{"formula": "rock salt CaO", "sg": "Fm-3m", "xc": "rigid-ion Morse (force field)", "shear modulus (Hill average) [GPa]": 65.90, "Young's modulus (Hill average) [GPa]": 167.1, "elastic constant C11 [GPa]": 269.2, "elastic constant C12 [GPa]": 45.59, "elastic constant C44 [GPa]": 45.59, "Poisson's ratio (Hill average)": 0.268, "experiment": "shear modulus = 81 GPa (rock salt, 298 K, Hill average of single-crystal constants, ultrasonic pulse), Young's modulus = 200 GPa (ceramic), C11 = 222 GPa (298 K), C12 = 60 GPa (lime, single crystal, 298 K), C44 = 80.03 GPa (single crystal, 300 K, resonant ultrasound spectroscopy), Poisson's ratio = 0.218 (rock salt, single crystal, 298 K, Hill average from single-crystal constants, ultrasonic pulse)"}
{"formula": "GeSi5N8", "sg": "I-4", "xc": "PBE+rVV10L", "volume [Å³/atom]": 10.0}